Calculated properties

Q: What does DFT (PBEsol) give for Nb2Cd3Sb2P2 [Cmm2] (remark: doubtful: the cell and its end members may not have kept one structure)?
A: The energy of mixing from Nb2Cd3P4 and Nb2Cd3Sb4 in the P-43m structure is -29.06 meV/atom.